First-principles data

Se4O9 (R-3), biaxial ε∥ = -3%, (0001) plane
functional: r2SCAN+D3(BJ)
remark: without LO-TO splitting
top optical phonon: 802 cm-1